Calculated properties

Formula, Space group, Theory, Lowest optical phonon frequency at Γ (imaginary shown as negative) [cm-1]
Sr5Se4Te, I4/m, PET-OMat-S (machine-learned potential), 62.48
CsK2Au3Sb2, R-3m, WC, 35.93
YNbIr2Sb2, Pmn21, PET-MAD-S 1.6 (machine-learned potential), 56.99
Hg2Cd2S3Se, Pmm2, MACE-MPA-0 (machine-learned potential), 26.01